Sc2NiPt2Cu (#72) | r2SCAN | Sc-site V_zz 0.45 ×10²¹ V/m² | EFG asymmetry parameter η at the Sc site 0.21 | Sc quadrupolar coupling magnitude 2.42 MHz | highest NQR transition frequency for Sc 0.516 MHz | Ni-site V_zz -0.76 ×10²¹ V/m² | EFG asymmetry parameter η at the Ni site 0.59
Ba2Au4Ge3Sb (#115) | r2SCAN | Ba-site V_zz 2.42 ×10²¹ V/m² | EFG asymmetry parameter η at the Ba site 0.34 | Ba quadrupolar coupling magnitude 13.8 MHz | highest NQR transition frequency for Ba 7.03 MHz | Sb-site V_zz -14.4 ×10²¹ V/m² | EFG asymmetry parameter η at the Sb site 0.00
ZrTa2Ga4 (#139) | r2SCAN | Zr-site V_zz 7.07 ×10²¹ V/m² | EFG asymmetry parameter η at the Zr site 0.00 | Zr quadrupolar coupling magnitude 30.1 MHz | highest NQR transition frequency for Zr 9.02 MHz | Ta-site V_zz -26.6 ×10²¹ V/m² | EFG asymmetry parameter η at the Ta site 0.00
Sr3Pd2Sn9 (#71) | r2SCAN | Pd-site V_zz 0.82 ×10²¹ V/m² | EFG asymmetry parameter η at the Pd site 0.13 | Pd quadrupolar coupling magnitude 13.1 MHz | highest NQR transition frequency for Pd 3.92 MHz